DFT results

crystal; space group; system; functional; calculated smallest direct gap [eV]
Hf3PtSe8; #164; biaxial ε∥ = -0.8%, (0001) plane; r2SCAN+SOC; 1.264
LiIrTe2; #164; -; HSE; 1.050